Computed values

Crystal & Symmetry & Case & Theory & Result \\
\hline
CaCr2P2 & I4/mmm & (001) surface, ending in half a plane of Ca over P & r²SCAN & sphere-integrated magnetic moment of the topmost chromium atoms 2.67 Bohr magnetons \\
Ca2SiS4 & Pnma & (010) surface, ending in half a plane of Ca over S, from the bulk band edges & HSE06 & electron affinity χ 1.51 eV \\
Ba2Y2O5 & C2/m & fluorine replacing oxygen (F_O), site 2a: 0 0 0 & HSE06 & E(+/0) - E_VBM 4.31 eV; E_CBM - E(+/0) 0.04 eV \\
Ba4PtTi2O10 & Cmce & (001) surface, ending in half a plane of O over TiO2, from the bulk band edges & HSE06 & electron affinity χ 2.48 eV \\